Computed values

compound & space group & system & method & remark & result \\
\hline
monoclinic RhNi5Cu6(001) surface & P2/m & film thickness 6.1 Å & PBEsol & - & electronic density of states near the Fermi level (within about 0.2 eV) 1.460 states/eV per atom; DOS spin polarization near EF -53.98 %; maximum site-projected spin moment 0.458 Bohr magnetons \\
La4AsTe3 & R-3m & (10-10) surface, 5.1 Å film & SG4 & - & electronic density of states near the Fermi level (within about 0.2 eV) 0.644 states/eV per atom \\
Sc2FeCo3 & - & (10-10) film, about 8 Å thick (on the ordered crystal's own axes) & PBEsol & - & electronic density of states near the Fermi level (within about 0.2 eV) 1.212 states/eV per atom; DOS spin polarization near EF -48.45 %; maximum site-projected spin moment 2.062 Bohr magnetons \\
rhombohedral Au2SnSb(11-20) surface & R3m & film thickness 8.3 Å & MS-B86bl & - & electronic density of states near the Fermi level (within about 0.2 eV) 0.448 states/eV per atom \\
Ni3Ge & - & (100)-oriented slab, thickness t ≈ 9 Å & LDA & - & electronic density of states near the Fermi level (within about 0.2 eV) 0.960 states/eV per atom \\
Sr6RhSb2 & - & (10-10)-oriented slab, approximately 8 Å thick, indexed in the ordered unit cell, with Ca on the outermost Sr sites & PBEsol & - & electronic density of states near the Fermi level (within about 0.2 eV) 0.531 states/eV per atom \\
BaPtZn3 & Cmc21 & - & r2SCAN+D3(BJ)-ATM & - & electronic density of states near the Fermi level (within about 0.2 eV) 0.516 states/eV per atom \\
tetragonal Pt4NiAg(101) surface & P4/mmm & film thickness 8.0 Å & HSE06 & - & electronic density of states near the Fermi level (within about 0.2 eV) 0.387 states/eV per atom; DOS spin polarization near EF -11.36 %; maximum site-projected spin moment 1.472 Bohr magnetons \\
hexagonal Y3Rh2Au3(10-10) surface & P-62m & film thickness 12.3 Å & PBEsol & - & electronic density of states near the Fermi level (within about 0.2 eV) 0.438 states/eV per atom \\
tetragonal SrRu2SiP(100) surface & I4mm & film thickness 8.2 Å & HSEsol & - & electronic density of states near the Fermi level (within about 0.2 eV) 0.406 states/eV per atom \\
LaYRhCu & F-43m & (110) surface, 9.9 Å film & r2SCAN+SOC & doubtful & electronic density of states near the Fermi level (within about 0.2 eV) 0.829 states/eV per atom \\
orthorhombic LaRhGe2(001) surface & Cmcm & film thickness 6.5 Å & r2SCAN+D3(BJ)-ATM & - & electronic density of states near the Fermi level (within about 0.2 eV) 0.504 states/eV per atom \\
monoclinic Y3Cu4Zn2(010) surface & C2/m & film thickness 8.5 Å & r²SCAN & - & electronic density of states near the Fermi level (within about 0.2 eV) 0.643 states/eV per atom \\
tetragonal TiVAl2(110) surface & P4/mmm & film thickness 5.8 Å & LDA & - & electronic density of states near the Fermi level (within about 0.2 eV) 0.808 states/eV per atom; DOS spin polarization near EF -23.83 %; maximum site-projected spin moment 1.080 Bohr magnetons \\
tetragonal TaWSi4 & P4/mmm & - & r2SCAN+SOC & - & electronic density of states near the Fermi level (within about 0.2 eV) 0.194 states/eV per atom \\
RuB & - & (10-10) film, about 12 Å thick & WC & - & electronic density of states near the Fermi level (within about 0.2 eV) 0.406 states/eV per atom \\
orthorhombic TaIrSi(001) surface & Pnma & film thickness 14.5 Å & r2SCAN+D3(BJ) & - & electronic density of states near the Fermi level (within about 0.2 eV) 0.562 states/eV per atom \\
tetragonal MoCoNi2Si5 & I-4m2 & - & vdW-DF2 & - & electronic density of states near the Fermi level (within about 0.2 eV) 0.427 states/eV per atom \\
orthorhombic Mg2Au3Cu(010) surface & Cmmm & film thickness 20.2 Å & WC & - & electronic density of states near the Fermi level (within about 0.2 eV) 0.265 states/eV per atom \\
tetragonal Ti5RuFe4(110) surface & P4/mmm & film thickness 4.2 Å & PBEsol & - & electronic density of states near the Fermi level (within about 0.2 eV) 1.217 states/eV per atom \\
tetragonal BaIrRhB2(100) surface & I-4m2 & film thickness 5.8 Å & MS-B86bl & - & electronic density of states near the Fermi level (within about 0.2 eV) 0.461 states/eV per atom \\
tetragonal ThZn4 & I4/mmm & - & optPBE-vdW & - & electronic density of states near the Fermi level (within about 0.2 eV) 0.546 states/eV per atom \\
monoclinic LuWO4(010) surface & P2/c & film thickness 11.0 Å & r²SCAN & - & electronic density of states near the Fermi level (within about 0.2 eV) 0.476 states/eV per atom \\
cubic Mg3Pr(110) surface & Fm-3m & film thickness 5.2 Å & PBEsol+SOC & doubtful & electronic density of states near the Fermi level (within about 0.2 eV) 2.354 states/eV per atom \\
tetragonal AuCu & I4_1/amd & - & r2SCAN+D3(BJ)-ATM & - & electronic density of states near the Fermi level (within about 0.2 eV) 0.270 states/eV per atom; mean magnitude of the group velocity on the Fermi surface 11.84 10⁵ m/s \\
tetragonal TaWMo2(110) surface & P4/mmm & film thickness 6.7 Å & HSE06 & doubtful & electronic density of states near the Fermi level (within about 0.2 eV) 0.791 states/eV per atom \\
orthorhombic AgSn5(100) surface & Cmmm & film thickness 7.5 Å & GAM & doubtful & electronic density of states near the Fermi level (within about 0.2 eV) 0.522 states/eV per atom \\
Sr6MgAg & - & (100)-oriented slab, film thickness ca. 9 Å, Miller indices {110} referred to the underlying tetragonal lattice & PBEsol & - & electronic density of states near the Fermi level (within about 0.2 eV) 1.147 states/eV per atom \\
Pd4Ag5 & I4/mmm & - & PBEsol & - & electronic density of states near the Fermi level (within about 0.2 eV) 0.434 states/eV per atom; isotropic shear modulus μ (Hill approximation) 50.27 GPa; Young's modulus E in the Hill approximation 135.9 GPa; elastic stiffness coefficient c11 238.6 GPa; elastic stiffness coefficient c12 86.28 GPa; elastic stiffness coefficient c13 133.4 GPa \\
YCoAl2 & - & (001)-oriented slab, thickness t ≈ 14 Å & HSE06 & - & electronic density of states near the Fermi level (within about 0.2 eV) 0.424 states/eV per atom \\
TaWMo & - & (100)-oriented slab, roughly 13 Å in thickness, outermost Mo sites occupied by Ti & HSE06 & - & electronic density of states near the Fermi level (within about 0.2 eV) 0.702 states/eV per atom \\
HfAu2Zn & - & (110)-oriented slab, roughly 9 Å in thickness, outermost Hf sites occupied by Zr & HSE06 & - & electronic density of states near the Fermi level (within about 0.2 eV) 0.434 states/eV per atom \\